Computed values

1. NiPtCuAl3 [Pmm2]: BEEF-vdW DOS within ~0.2 eV of E_F 0.454 states/eV per atom
2. Ag-Cu-Co-Sn compound AgCu₄CoSn₂ [#25], +2% (010) biaxial strain: PBEsol (remark: doubtful) DOS within ~0.2 eV of E_F 0.551 states/eV per atom, spin polarization ratio near the Fermi energy -24.10 %, maximum site-projected spin moment 0.570 Bohr magnetons, total energy per atom referenced to zero strain 6.846 meV per atom
3. Pd-In compound Pd₃In₂ [#164]: HSE06 DOS within ~0.2 eV of E_F 0.354 states/eV per atom
4. HfPdCuIn [F-43m]: LDA DOS within ~0.2 eV of E_F 0.359 states/eV per atom, average band velocity magnitude at E_F 5.358 10⁵ m/s
5. scandium copper gallium germanide (Sc₃CuGa₃Ge₂) [#189]: PBEsol DOS within ~0.2 eV of E_F 0.484 states/eV per atom
6. Ir-Cu-Al compound Ir₃CuAl₆ [#156]: HSE06 DOS within ~0.2 eV of E_F 0.315 states/eV per atom
7. palladium lead arsenide (Pd₅PbAs) [#123], -1.6% (001) biaxial strain: PBEsol (remark: doubtful) DOS within ~0.2 eV of E_F 0.371 states/eV per atom, total energy per atom referenced to zero strain 5.693 meV per atom
8. Co-Pt-Ni compound CoPt₂Ni₅ [#139], +1.5% strain along the [001] axis, no transverse cell relaxation: r2SCAN DOS within ~0.2 eV of E_F 1.033 states/eV per atom, spin polarization ratio near the Fermi energy -65.78 %, maximum site-projected spin moment 2.117 Bohr magnetons